| formula | system | functional | remark | result |
|---|---|---|---|---|
| a shorted capacitor of wurtzite Al0.67Sc0.33N (0001) between Au(001) electrodes | 8 cation planes thick, ordered alloy with zigzag chains of the rarer cation, fcc Au strained to fit the film, abrupt single-domain model, at the interface that the polarization points toward | r²SCAN+rVV10 | not checked against measurements | distance from the film's outermost cations to the electrode's first plane 2.48 Å; buckling of the electrode's first plane 0.25 Å; Bader charge of the nearer half of the electrode -4.60 e/nm²; mean Bader charge of the film's outermost N -2.21 e; greatest height of the film's N beyond its outermost cations -0.47 Å |
| zero-bias junction of FE Hf0.5Zr0.5O2(001) (Pca2_1) with Ta-terminated TaN(111) on both sides | 8 cation planes thick, ordered alloy, rock-salt TaN strained to fit the film, abrupt single-domain model, polarization counted from cubic fluorite, with 1/2 O removed and 1/2 N added for each outermost cation at its top interface, polarized away from the top interface, at the interface that the polarization points toward | r²SCAN+rVV10 | not checked against measurements; an electrode reconstructed | distance from the film's outermost cations to the electrode's first plane 2.55 Å; buckling of the electrode's first plane 0.43 Å; Bader charge of the nearer half of the electrode 1.36 e/nm²; mean Bader charge of the film's outermost O -1.32 e; greatest height of the film's O beyond its outermost cations 1.01 Å |
| hexagonal wurtzite Al0.75Y0.25N(0001) slab between the Hf-terminated (111) surfaces of two HfN electrodes shorted together | 8-cation-layer film, minority cations ordered in zigzag chains, rocksalt HfN electrodes strained to the film lattice, monodomain with sharp interfaces, at the contact where P points away from the electrode | r²SCAN+rVV10 | not checked against measurements | distance from the film's outermost cations to the electrode's first plane 2.66 Å; buckling of the electrode's first plane 0.07 Å; Bader charge of the nearer half of the electrode 4.50 e/nm²; mean Bader charge of the film's outermost N -2.16 e; greatest height of the film's N beyond its outermost cations 0.65 Å |
| hexagonal wurtzite ZnO(0001) slab between the N-terminated (111) surfaces of two HfN electrodes shorted together | 8 cation planes thick, rock-salt HfN strained to fit the film, abrupt single-domain model, at the interface that the polarization points away from | r²SCAN+rVV10 | not checked against measurements; an electrode reconstructed | distance from the film's outermost cations to the electrode's first plane 3.32 Å; buckling of the electrode's first plane 0.00 Å; Bader charge of the nearer half of the electrode 4.46 e/nm²; mean Bader charge of the film's outermost O -1.31 e; greatest height of the film's O beyond its outermost cations 0.74 Å |
| zero-bias junction of FE Hf0.5Zr0.5O2(001) (Pca2_1) with Ti-terminated TiN(111) on both sides | 8 cation planes thick, ordered alloy, at +1% biaxial strain, rock-salt TiN strained to fit the film, abrupt single-domain model, polarization counted from cubic fluorite, at the interface that the polarization points toward | r²SCAN+rVV10 | not checked against measurements; the film reconstructed here | distance from the film's outermost cations to the electrode's first plane 2.62 Å; buckling of the electrode's first plane 0.17 Å; Bader charge of the nearer half of the electrode 5.35 e/nm²; mean Bader charge of the film's outermost O -1.40 e; greatest height of the film's O beyond its outermost cations 1.51 Å |
| hexagonal wurtzite Al0.67Sc0.33N(0001) slab between the Ti-terminated (111) surfaces of two TiN electrodes shorted together | 8 cation planes thick, ordered alloy with zigzag chains of the rarer cation, rock-salt TiN strained to fit the film, single domain, with In in place of all the outermost cations at its top interface, polarized away from the top interface, at the interface that the polarization points toward | r²SCAN+rVV10 | not checked against measurements; the electrode is strained by up to 5.6%; an interface reacted | distance from the film's outermost cations to the electrode's first plane 2.59 Å; buckling of the electrode's first plane 0.24 Å; Bader charge of the nearer half of the electrode 0.15 e/nm²; mean Bader charge of the film's outermost N -2.23 e; greatest height of the film's N beyond its outermost cations -0.48 Å |
| shorted MIM capacitor with a wurtzite Al0.67Sc0.33N(0001) dielectric and Mo(110) electrodes | 8 cation planes thick, ordered alloy with zigzag chains of the rarer cation, bcc Mo strained to fit the film, abrupt single-domain model, with W in place of the metal of the electrode's first plane at its top interface, polarized away from the top interface, at the interface that the polarization points away from | r²SCAN+rVV10 | not checked against measurements | distance from the film's outermost cations to the electrode's first plane 2.58 Å; buckling of the electrode's first plane 0.27 Å; Bader charge of the nearer half of the electrode 3.33 e/nm²; mean Bader charge of the film's outermost N -2.01 e; greatest height of the film's N beyond its outermost cations 0.90 Å |